Simulation summary

crystalline NbTaC2 on amorphous Al2O3 with 2 O/nm² between them | r2SCAN (remark: a learned potential made the glass; this method failed its lab check) | effective work function (EWF): 4.932 eV
largely disordered HfPb on an a-Al<sub>2</sub>O<sub>3</sub> substrate, interfacial oxygen 7 nm⁻² | r2SCAN (remark: a learned potential made the glass; this method failed its lab check) | effective work function (EWF): 4.218 eV
Ir<sub>3</sub>Al on an a-SiO<sub>2</sub> substrate | r2SCAN (remark: a learned potential made the glass) | effective work function (EWF): 4.717 eV | vacuum work function of the separated metal slab: 4.698 eV | W<sub>sep</sub> (unrelaxed): 1.076 J/m2
Mo<sub>3</sub>Hf on an a-ZrO<sub>2</sub> substrate | r2SCAN (remark: a learned potential made the glass; this method failed a lab check: effective work function on HfO₂) | effective work function (EWF): 3.921 eV
Au<sub>3</sub>Mo on an a-HfO<sub>2</sub> substrate | r2SCAN (remark: a learned potential made the glass; this method failed a lab check: effective work function on HfO₂) | effective work function (EWF): 4.557 eV
crystalline Mo<sub>3</sub>ScN<sub>4</sub> on an a-Al<sub>2</sub>O<sub>3</sub> substrate, interfacial oxygen 7 nm⁻² | r2SCAN (remark: a learned potential made the glass; this method failed its lab check) | effective work function (EWF): 5.786 eV
LuSi<sub>3</sub> on an a-ZrO<sub>2</sub> substrate | r2SCAN (remark: a learned potential made the glass; this method failed a lab check: effective work function on HfO₂) | effective work function (EWF): 3.791 eV
Lu<sub>3</sub>Mg on an a-SiO<sub>2</sub> substrate | r2SCAN (remark: a learned potential made the glass) | effective work function (EWF): 3.317 eV | vacuum work function of the separated metal slab: 3.067 eV | W<sub>sep</sub> (unrelaxed): 3.213 J/m2